At the PBEsol ΔSCF on r²SCAN+rVV10 geometries level, a surface Cu atom (bonded to 9 Cu, and to S of the adsorbate; 0.1 Å above the adsorbate-free surface's top heavy atom) beside intact adsorbed EtSH on bare Cu(111) (coverage 1.14 per nm²) (remark: its lab check passed, but had no case like this) shows a core-level Cu 2p3/2 binding energy (from the Fermi level, calibrated to one measured line) of 932.80 eV and a core-level Cu 2p3/2 binding-energy shift (relative to the substrate's own line) of -0.01 eV.